HSE06+D3 predicts that TiIBr [R3m] has a theoretical min. direct gap of 2.53 eV, a theoretical fundamental gap including spin–orbit effects of 2.23 eV, a density of 4.94 g/cm3 and a formation energy with respect to competing phases of 19 meV/atom.

r²SCAN gives InZr2N3 [P-3m1] a theoretical min. direct gap of 0.95 eV.

HSE06 gives LiZn2VMoO8 [R3] a theoretical min. direct gap of 4.72 eV.

r²SCAN gives ReAlGe [P4/nmm] a theoretical min. direct gap of 1.02 eV.